{"compound": "Ca3GeN3", "space_group": "R-3", "method": "r²SCAN", "calculated density [g/cm³]": 3.45, "decomposition energy (negative if stable) [meV per atom]": -2, "cohesive energy (E_coh) [eV atom⁻¹]": 4.48}
{"compound": "HfGeTe", "space_group": "P4/nmm", "method": "r²SCAN", "calculated density [g/cm³]": 8.83, "decomposition energy (negative if stable) [meV per atom]": -23, "cohesive energy (E_coh) [eV atom⁻¹]": 4.93, "density of states at the Fermi energy [per eV per atom]": 0.20, "observed": "density 9.88 g/cm³ (tetragonal, X-ray density)"}
{"compound": "LiSr2InGe2", "space_group": "Pnma", "method": "r²SCAN+rVV10", "calculated density [g/cm³]": 4.92, "decomposition energy (negative if stable) [meV per atom]": -28, "cohesive energy (E_coh) [eV atom⁻¹]": 3.37, "density of states at the Fermi energy [per eV per atom]": 0.01}
{"compound": "Sc2GeS4", "space_group": "Pnma", "method": "r²SCAN", "calculated density [g/cm³]": 3.25, "decomposition energy (negative if stable) [meV per atom]": 78, "cohesive energy (E_coh) [eV atom⁻¹]": 4.97}
{"compound": "Al72SbO72N23", "space_group": "P3m1", "method": "r²SCAN", "calculated density [g/cm³]": 3.80, "decomposition energy (negative if stable) [meV per atom]": 111, "cohesive energy (E_coh) [eV atom⁻¹]": 6.13}
{"compound": "Na2Ni(C3H2O3N3)4·6H2O", "space_group": "P-1", "method": "r²SCAN+rVV10", "calculated density [g/cm³]": 2.03, "decomposition energy (negative if stable) [meV per atom]": 39, "cohesive energy (E_coh) [eV atom⁻¹]": 4.78}
{"compound": "Ni4Pb3Sn", "space_group": "Pmmn", "method": "r²SCAN", "calculated density [g/cm³]": 11.09, "decomposition energy (negative if stable) [meV per atom]": 74, "cohesive energy (E_coh) [eV atom⁻¹]": 3.78, "density of states at the Fermi energy [per eV per atom]": 0.50}
{"compound": "Tl2Ni3F8", "space_group": "R-3m", "method": "r²SCAN+U", "calculated density [g/cm³]": 5.81, "decomposition energy (negative if stable) [meV per atom]": 45}
{"compound": "Pd5Ag2Sb", "space_group": "I4/mmm", "method": "r²SCAN", "calculated density [g/cm³]": 11.21, "decomposition energy (negative if stable) [meV per atom]": 5, "cohesive energy (E_coh) [eV atom⁻¹]": 3.85, "density of states at the Fermi energy [per eV per atom]": 0.42}
{"compound": "Y2IrCu3", "space_group": "P21/m", "system": "without spin polarization", "method": "r²SCAN", "calculated density [g/cm³]": 8.63, "cohesive energy (E_coh) [eV atom⁻¹]": 4.93, "density of states at the Fermi energy [per eV per atom]": 0.476}
{"compound": "Gd24Ga7SbO48", "space_group": "Cm", "method": "r²SCAN", "calculated density [g/cm³]": 7.64}
{"compound": "Zr6NiSn2", "space_group": "P-62m", "method": "r²SCAN", "calculated density [g/cm³]": 7.23, "decomposition energy (negative if stable) [meV per atom]": -6, "cohesive energy (E_coh) [eV atom⁻¹]": 5.52, "density of states at the Fermi energy [per eV per atom]": 0.82}
{"compound": "ordered Mg0.5Cd0.5S", "space_group": "Pmc21", "method": "r²SCAN+rVV10", "calculated density [g/cm³]": 3.51, "decomposition energy (negative if stable) [meV per atom]": 26, "cohesive energy (E_coh) [eV atom⁻¹]": 3.54}
{"compound": "LuCuO3", "space_group": "Pnma", "method": "r²SCAN", "calculated density [g/cm³]": 8.80, "decomposition energy (negative if stable) [meV per atom]": 47, "cohesive energy (E_coh) [eV atom⁻¹]": 5.59}
{"compound": "Zr5AlSb3", "space_group": "P63/mcm", "method": "r²SCAN", "calculated density [g/cm³]": 7.37, "decomposition energy (negative if stable) [meV per atom]": -11, "cohesive energy (E_coh) [eV atom⁻¹]": 5.21, "density of states at the Fermi energy [per eV per atom]": 0.46}
{"compound": "Cu54Ag18F", "space_group": "P4mm", "system": "no spin", "method": "r²SCAN", "calculated density [g/cm³]": 9.44, "cohesive energy (E_coh) [eV atom⁻¹]": 3.56, "density of states at the Fermi energy [per eV per atom]": 0.286}
{"compound": "ZrCuCd", "space_group": "P4/nmm", "method": "r²SCAN", "calculated density [g/cm³]": 8.13, "decomposition energy (negative if stable) [meV per atom]": 86, "cohesive energy (E_coh) [eV atom⁻¹]": 3.65, "density of states at the Fermi energy [per eV per atom]": 0.64}
{"compound": "TaMo2", "space_group": "Fmmm", "method": "r²SCAN", "calculated density [g/cm³]": 12.64, "decomposition energy (negative if stable) [meV per atom]": 91, "cohesive energy (E_coh) [eV atom⁻¹]": 6.50, "density of states at the Fermi energy [per eV per atom]": 0.48}
{"compound": "Sr5Si2N6", "space_group": "C2/c", "method": "r²SCAN", "calculated density [g/cm³]": 4.45, "decomposition energy (negative if stable) [meV per atom]": -57, "cohesive energy (E_coh) [eV atom⁻¹]": 4.82}
{"compound": "Sc7Si2Te2", "space_group": "Imm2", "method": "r²SCAN", "calculated density [g/cm³]": 4.26, "decomposition energy (negative if stable) [meV per atom]": 35, "cohesive energy (E_coh) [eV atom⁻¹]": 4.69, "density of states at the Fermi energy [per eV per atom]": 0.62}
{"compound": "SrZr(PO4)2", "space_group": "P-1", "method": "r²SCAN+rVV10", "calculated density [g/cm³]": 3.98, "decomposition energy (negative if stable) [meV per atom]": -4, "cohesive energy (E_coh) [eV atom⁻¹]": 6.26}
{"compound": "Rb2Zn5As4", "space_group": "Cmcm", "method": "r²SCAN+rVV10", "calculated density [g/cm³]": 5.55, "decomposition energy (negative if stable) [meV per atom]": -7, "cohesive energy (E_coh) [eV atom⁻¹]": 2.47}
{"compound": "GaAs (gallium arsenide)", "method": "r²SCAN", "calculated density [g/cm³]": 5.28, "cohesive energy (E_coh) [eV atom⁻¹]": 3.31, "observed": "density 5.32 g/cm³ (semi-insulating), cohesive energy 3.26 eV per atom (bulk 3D crystal)"}
{"compound": "Mg2HgSe3", "space_group": "P-4m2", "method": "r²SCAN+rVV10", "calculated density [g/cm³]": 4.98, "decomposition energy (negative if stable) [meV per atom]": 31, "cohesive energy (E_coh) [eV atom⁻¹]": 3.12}
{"compound": "K2Te2O5 (potassium ditellurite)", "space_group": "C2/c", "method": "r²SCAN", "calculated density [g/cm³]": 4.00, "decomposition energy (negative if stable) [meV per atom]": 48, "cohesive energy (E_coh) [eV atom⁻¹]": 3.71}
{"compound": "Pd9ZnSb2", "space_group": "P4/mmm", "method": "r²SCAN", "calculated density [g/cm³]": 11.20, "decomposition energy (negative if stable) [meV per atom]": 25, "cohesive energy (E_coh) [eV atom⁻¹]": 4.01, "density of states at the Fermi energy [per eV per atom]": 0.27}
{"compound": "LaAg5Cd7", "space_group": "Imm2", "method": "r²SCAN", "calculated density [g/cm³]": 8.95, "decomposition energy (negative if stable) [meV per atom]": 14, "cohesive energy (E_coh) [eV atom⁻¹]": 2.15, "density of states at the Fermi energy [per eV per atom]": 0.50}
{"compound": "TmZrNi8As4", "space_group": "Cmmm", "method": "r²SCAN", "calculated density [g/cm³]": 9.13, "density of states at the Fermi energy [per eV per atom]": 0.74}
{"compound": "TiTa2B2", "space_group": "P4/mbm", "method": "r²SCAN", "calculated density [g/cm³]": 11.79, "decomposition energy (negative if stable) [meV per atom]": 2, "cohesive energy (E_coh) [eV atom⁻¹]": 7.33, "density of states at the Fermi energy [per eV per atom]": 0.58}
{"compound": "YZrSb", "space_group": "I4/mmm", "method": "r²SCAN", "calculated density [g/cm³]": 6.57, "decomposition energy (negative if stable) [meV per atom]": 15, "cohesive energy (E_coh) [eV atom⁻¹]": 5.06, "density of states at the Fermi energy [per eV per atom]": 0.92}
{"compound": "ScPd3Sn", "space_group": "Cmcm", "method": "r²SCAN", "calculated density [g/cm³]": 9.49, "decomposition energy (negative if stable) [meV per atom]": 4, "cohesive energy (E_coh) [eV atom⁻¹]": 4.72, "density of states at the Fermi energy [per eV per atom]": 0.42}
{"compound": "ScIr2O6", "space_group": "P21/m", "method": "r²SCAN", "calculated density [g/cm³]": 8.66, "decomposition energy (negative if stable) [meV per atom]": 83, "cohesive energy (E_coh) [eV atom⁻¹]": 5.55}